gaseous AsBr2, name: arsenic dibromide by binary-encounter-Bethe (BEB) theory on G0W0 levels//ωB97X-D3(BJ) (remark: not checked against measurements) -> total electron-impact ionization cross section at 70 eV 12.7 Å², total electron-impact ionization cross section at 100 eV 11.7 Å², total electron-impact ionization cross section at 200 eV 8.54 Å², total electron-impact ionization cross section at 500 eV 4.70 Å², total electron-impact ionization cross section at 1000 eV 2.78 Å²
gaseous Zr(NCO)(NMe2)3, name: tris(dimethylamido)(isocyanato)zirconium by binary-encounter-Bethe (BEB) theory on Hartree-Fock orbitals with an ωB97M-V threshold (remark: not checked against measurements) -> total electron-impact ionization cross section at 70 eV 31.3 Å², total electron-impact ionization cross section at 100 eV 30.9 Å², total electron-impact ionization cross section at 200 eV 25.0 Å², total electron-impact ionization cross section at 500 eV 14.9 Å², total electron-impact ionization cross section at 1000 eV 9.06 Å²